First-principles data

TlBa2TeO6 [C2/m] was studied in r²SCAN, where its volume equals 15.8 Å³/atom.
rhombohedral ClNiPo₂ [R-3m] was studied in r2SCAN, from the Fermi surface, where its average plasma frequency equals 3.65 eV.